{"formula": "GaB3N2Sb2", "sg": "Cm, no. 8", "xc": "PBE+D3(BJ)", "D_calc [g/cm³]": 5.220, "nearest-neighbor distance averaged over all atoms [Å]": 1.752, "a-axis length [Å]": 16.57, "lattice constant b [Å]": 2.696, "length of lattice vector c [Å]": 5.637, "angle β between the conventional lattice vectors a and c [degrees]": 109.3}
{"formula": "Zr2VRu3Si3", "sg": "Amm2, no. 38", "xc": "revTPSS", "computed Eg [eV]": 0.00}
{"formula": "Bi2ScAlO6", "sg": "P4/mmm, no. 123", "case": "pressure: 6 GPa", "xc": "PET-OMat-S (machine-learned potential)", "mean atomic volume [Å³/atom]": 11.8}
{"formula": "InSc2AlN4", "sg": "P-4m2, no. 115", "case": "+1.5% (001) biaxial strain, out-of-plane dimension fixed", "xc": "PBEsol", "remark": "without LO-TO splitting", "maximum zone-center phonon frequency (no LO-TO splitting) [cm⁻¹]": 641}
{"formula": "BiSbSe2Te", "case": "2D slab, in-plane strain: -1%, biaxial", "xc": "PET-OMat-S (machine-learned potential)", "minimum optical phonon frequency ω_min at the Γ point (imaginary modes negative) [cm⁻¹]": 43.24}
{"formula": "Li4MoFe3P4", "sg": "Amm2, no. 38", "case": "-3% (100) biaxial strain, out-of-plane dimension fixed", "xc": "PBE", "net magnetic moment μ [μB per atom]": 0.25}
{"formula": "ZrNbB4", "sg": "P6/mmm", "xc": "r2SCAN", "mean atomic volume [Å³/atom]": 9.7}
{"formula": "CoAuSn8", "sg": "C222, no. 21", "xc": "WC", "electronic density of states near the Fermi level (within about 0.2 eV) [states/eV per atom]": 0.402}